First-principles data

Within HSE03, Hf<sub>3</sub>Zr<sub>9</sub>Mo<sub>3</sub>C<sub>14</sub>F in Cm, monoclinic is found to have a density of states within about 0.4 eV of the Fermi level of 0.223 states/eV per atom.
Within hybrid DFT (HSE06), the (001) surface of rock-salt YSb in Fm-3m (15.3 Å film) (remark: doubtful: it includes the strain energy of another functional's geometry) is found to have a surface energy of 0.6 J/m².